First-principles data

When Na2Li2MgZnTe4 (space group Cm) is calculated with LDA (remark: doubtful: it includes the strain energy of another functional's geometry), the energy of mixing from NaLiZnTe2 and NaLiMgTe2 in the P3m1 structure is 2.305 meV/atom.